Within r2SCAN meta-GGA, Pd6B (C2/c, No. 15) is found to have an energy of formation of -0.20 eV per atom.
Within r2SCAN+U+rVV10, InCrSnCl6 (P312, No. 149) is found to have a hole mass (in the ab plane) of 1.4 m_e and a hole mass (along c) of 3.4 m_e.
La2RhCu3As4 (P-4m2, No. 115) was studied in r2SCAN meta-GGA, where its resistivity times mean free path along worst axis equals 26.5 ×10⁻¹⁶ Ω m².
Within r2SCAN+U, Hg3Ni3PdO8 (C2/m, No. 12) is found to have a net moment of 0.00 μB per atom.
Within r2SCAN+U, LaCe3O4 (Pm-3m, No. 221) is found to have a volume of 16.4 Å³ per atom.
Within r2SCAN meta-GGA, ScRhCuZn (F-43m, No. 216) is found to have a nearest neighbours (Rh–Zn) of 2.67 Å, a nearest neighbours (Sc–Cu) of 2.67 Å and a nearest neighbours (Sc–Rh) of 2.67 Å.
Mg5Ga2Sn (I4/mcm, No. 140) was studied in r2SCAN meta-GGA, where its volume equals 21.4 Å³ per atom.
InIr2O6 (P21/m, No. 11) was studied in r2SCAN meta-GGA, where its volume equals 11.5 Å³ per atom.